With r2SCAN+rVV10, we obtain for BaSnF₆ (101̄0) [R3̄] with a HfC (100) [Fm3̄m] overlayer a d_min (film–substrate) of 2.10 Å and an interface dipole potential step ΔV of -0.112 eV.
Calculations on YZn (100) [Pm3̄m] with a Mg (0001) [P6₃/mmc] overlayer with r2SCAN+rVV10 yield a work of separation per unit area of 1.87 J/m^2, a d_min (film–substrate) of 2.55 Å and a contact potential difference (CPD) of -0.491 eV.
Calculations on rutile NbO2 (space group P42/mnm) with r2SCAN meta-GGA yield an incompressibility of 254 GPa. Experiment gives NbO2 (tetragonal, I41/a) a bulk modulus of 235.42 GPa (296 K, adiabatic, Hill average from single-crystal constants, ultrasonic pulse).
With r2SCAN+rVV10, we obtain for LuNiSb (100) [F4̄3m] with a TiN (100) [Fm3̄m] overlayer, lattice match 4 (remark: this method failed a lab check: work of separation) a work of separation per unit area of 1.51 J/m^2.
Calculations on LaZn₅ (101̄0) [P6/mmm] with a VN (100) [Fm3̄m] overlayer with r2SCAN+rVV10 yield a work of separation per unit area of 1.69 J/m^2, a d_min (film–substrate) of 2.49 Å and a contact potential difference (CPD) of 0.586 eV.
With r2SCAN+rVV10 with HSE06 band edges, we obtain for Ta₂Si (101) [I4/mcm] on a BiOI (001) [P4/nmm] substrate (remark: this method failed a lab check: a barrier's change between two metals on one substrate) a Schottky barrier height for electrons of -0.671 eV and a Schottky barrier height for holes of 2.68 eV.
Calculations on Cu₂O (110) [Pn3̄m] with a HfSe₃ (001) [P2₁/m] overlayer with r2SCAN+rVV10 yield a work of separation per unit area of 0.775 J/m^2, a d_min (film–substrate) of 2.28 Å and an interface dipole potential step ΔV of 0.236 eV.
Calculations on Mg₂ScO₃ (space group Immm, orthorhombic) with r2SCAN+rVV10 yield a W_ad on Mg(0001) (r²SCAN+rVV10) of 1.44 J/m^2, an interface energy with Mg(0001) (r2SCAN+rVV10) of -0.16 J/m^2 and a W_ad/W_coh with Mg(0001) (r²SCAN+rVV10) of 1.02.
Calculations on NbN (101̄0) [P6̄m2] on a ZnSe (110) [F4̄3m] substrate with r2SCAN+rVV10 with HSE06 band edges (remark: this method failed a lab check: a barrier's change between two metals on one substrate) yield a Schottky barrier height for electrons of 1.92 eV and a Schottky barrier height for holes of 0.426 eV.
With r2SCAN meta-GGA, we obtain for diplatinum silicide (space group I4/mmm, tetragonal) a density of 14.99 g cm⁻³, an energy relative to competing phases of -73 meV/atom, an E_coh per atom of 6.11 eV/atom and a total density of states (TDOS) at E_F of 0.23 per eV per atom. As measured, it has a density of 15.196 g/cm³ (α, ZrH2 type, at 34 at.% Si, X-ray density).
Calculations on CuZn₃ (space group P6₃/mmc, hexagonal) with r2SCAN meta-GGA yield a density of 8.22 g cm⁻³, an energy relative to competing phases of 0 meV/atom, an E_coh per atom of 2.17 eV/atom and a total density of states (TDOS) at E_F of 0.20 per eV per atom.
With r2SCAN meta-GGA, we obtain for Y₄Ti₃SnO₁₄ (space group R3̄m, rhombohedral) a mean atomic volume of 12.0 Å³ per atom.
With r2SCAN+rVV10, we obtain for BaCu₂Se₂ (100) [Pnma] with a TiN (100) [Fm3̄m] overlayer a d_min (film–substrate) of 1.86 Å and an interface dipole potential step ΔV of -1.45 eV.
Calculations on a (331) slab of ordered ZnSe₀.₇₅S₀.₂₅ (space group P4̄3m, cubic) with r2SCAN meta-GGA yield a surface formation energy of 0.60 J/m^2.
Calculations on amorphous Al0.8B0.2O0.91N0.39 on GaN with r2SCAN with hybrid band edges (remark: a learned potential made the glass; this method failed a lab check: barrier for electrons) yield a conduction band offset (CBO, Al₀.₈B₀.₂O₀.₉₁N₀.₃₉ relative to GaN) of 2.65 eV.
With r2SCAN+rVV10, we obtain for FeAs₂ (101) [Pnnm] with a VIr₃ (100) [Pm3̄m] overlayer a d_min (film–substrate) of 2.38 Å and an interface dipole potential step ΔV of 0.629 eV.
With r2SCAN+rVV10, we obtain for monolayer α-In₂Se₃ (octahedral In down)/Pt (111) (remark: the sheet didn't stay whole) a work of separation without relaxation of 1.66 J/m^2, a vertical separation d_z at the interface of 2.40 Å, a contact work function of 5.85 eV and a change in vacuum level upon adsorption of the 2D material of -1.72 eV.
Calculations on Pm-3n V3Sb(110) on Pnma ScAlO3(100) with r2SCAN+rVV10 yield a d_min (film–substrate) of 1.89 Å and an interface dipole potential step ΔV of 0.263 eV.
With r2SCAN+rVV10 with HSE06 band edges, we obtain for CdSe (110) [F4̄3m] covered by BN (110) [F4̄3m] a hole barrier from BN into CdSe of -1.18 eV and an electron barrier from CdSe into BN of 3.22 eV.
With r2SCAN+rVV10, we obtain for Zr (101̄0) [P6₃/mmc] with a HfC (100) [Fm3̄m] overlayer, lattice match 2 a work of separation per unit area of 3.35 J/m^2, a d_min (film–substrate) of 2.23 Å and a contact potential difference (CPD) of 0.404 eV.
Calculations on InGaSb₂ (100) [P4̄m2] [zincblende (110)] with an AlSb (110) [F4̄3m] overlayer, lattice match 2 with r2SCAN+rVV10 yield a work of separation per unit area of 1.35 J/m^2, a d_min (film–substrate) of 2.67 Å and an interface dipole potential step ΔV of -0.0304 eV.
With r2SCAN+rVV10 with HSE06 band edges, we obtain for Ca₂Ta₂O₇ (100) [Fd3̄m] covered by SrMoO₄ (001) [I4₁/a] a hole barrier from SrMoO₄ into Ca₂Ta₂O₇ of -1.46 eV and an electron barrier from Ca₂Ta₂O₇ into SrMoO₄ of 0.00555 eV.
Calculations on BiVO₄ (010) [C2/c] covered by Bi₁₂GeO₂₀ (100) [I23] with r2SCAN+rVV10 with HSE06 band edges yield a hole barrier from Bi₁₂GeO₂₀ into BiVO₄ of 0.272 eV and an electron barrier from BiVO₄ into Bi₁₂GeO₂₀ of 0.505 eV.
Calculations on LaAlO₃ (110) [Pm3̄m] with an InGaSb₂ (100) [P4̄m2] [zincblende (110)] overlayer with r2SCAN+rVV10 yield a work of separation per unit area of 0.816 J/m^2, a d_min (film–substrate) of 1.89 Å and an interface dipole potential step ΔV of 0.526 eV.